amorphous SiO2 with 4.1 OH per 100 Å² of surface, reaction O-[C4H12NSi]* + MoO2Cl2 → O-MoOCl2(O[C4H12NSi])* at a full inhibitor layer of bis(dimethylamino)dimethylsilane (bound by SiMe2(NMe2)2 + H* → SiC4H12N* + C2H7N; 2.1 per nm²), less one molecule per cell,, surface cell area 1.45 nm², p = 10 Pa | transition-state theory on rev-vdW-DF2//r2SCAN+rVV10 (remark: not checked against measurements; from a constrained structure, not a true saddle; one patch of a glass that a learned potential made; the reference layer relaxed to a lower form; the slab has a lower form; with estimated vibrations) | log10 of the rate constant from the adsorbed state in s⁻¹ at 400 °C: 0.7
pristine Ru(0001), reaction [C5H7O2]* + Ru(C6H6)(chd) → [C5H7O2]Ru(C6H6)* + chd (Ru(C6H6)(chd) = (benzene)(1,3-cyclohexadiene)ruthenium) at a full inhibitor layer of acetylacetone (enol) (bound by Hacac → C5H7O2* + ½ H2; 2.5 per nm²), surface cell area 1.57 nm², p = 10 Pa | transition-state theory on optB88-vdW//r2SCAN+rVV10 (remark: not checked against measurements; from a constrained structure, not a true saddle; with estimated vibrations) | log10 of the rate constant from the adsorbed state in s⁻¹ at 250 °C: -13.4